monoclinic Ga5AlN6 (Pm) by PET-OMat-S (machine-learned potential) (remark: without LO-TO splitting) → top optical phonon 710 cm-1